DFT results

CaCu4Zn2 (space group I4/mmm, No. 139), (101) facet, 11.7 Å film | DFT (r2SCAN) | work function φ 4.41 eV
Ca3Cu4Ga4 (space group I-43m, No. 217), (001) facet, 11.1 Å film | HISS | work function φ 4.27 eV
Co3PtPd2 (space group C2/m), (100) surface, 5.5 Å film | hybrid DFT (HSE06) (remark: doubtful: the cells may be in different spin or electronic states, so their differences needn't come from the stated change) | work function φ 4.49 eV
CaRuGa2 (space group R-3m), (11-20) surface, 10.5 Å film | DFT (r2SCAN) | work function φ 3.93 eV
η-AuSn4 (space group Ccce, No. 68), (001) facet, 9.8 Å film | DFT (r2SCAN) | work function φ 4.44 eV
Fe3Ga2 (space group R-3m, No. 166), (10-11) facet, 4.2 Å film | DFT-PBEsol | work function φ 4.52 eV
Ti5O2 (space group C2/c), (001) surface, 10.7 Å film | DFT-PBEsol | work function φ 3.11 eV
Ga8GePt6 (space group R-3, No. 148), (0001) facet, 10.5 Å film | hybrid DFT (HSE06) | work function φ 4.14 eV
Y5Ir4In (space group P4/mmm), (110) surface, 9.4 Å film | hybrid DFT (HSE06) | work function φ 3.58 eV
RuTa5 (space group P4/mmm, No. 123), (110) facet, 11.3 Å film | HSEsol+SOC | work function φ 4.80 eV
Co3TaTi2 (space group P4/mmm, No. 123), (101) facet, 11.0 Å film | DFT (r2SCAN) | work function φ 3.99 eV
Zr2NbRh (space group P4/mmm), (110) surface, 7.0 Å film | DFT-PBEsol | work function φ 4.21 eV